DFT results

orthorhombic Mn2AlBi in Pmn2_1, #31 | GGA-PBEsol | D(E) averaged from about 0.2 eV below to about 0.2 eV above EF 1.091 states/eV per atom | spin polarisation of the electronic states near the Fermi level -48.35 % | maximum site-projected spin moment 3.048 μ_B
epsilon-tantalum nitride in P-62m, #189 | r²SCAN | D(E) averaged from about 0.2 eV below to about 0.2 eV above EF 0.084 states/eV per atom
hexagonal CoCd in P-6m2, #187, at the lattice parameters of CoZn | SCAN | D(E) averaged from about 0.2 eV below to about 0.2 eV above EF 0.780 states/eV per atom | average Fermi velocity 3.654 10⁵ m/s | spin polarisation of the electronic states near the Fermi level -68.15 % | maximum site-projected spin moment 1.607 μ_B
tetragonal SnNb2CGe2 in I-4m2, #119 | r²SCAN+rVV10 (remark: doubtful) | D(E) averaged from about 0.2 eV below to about 0.2 eV above EF 0.424 states/eV per atom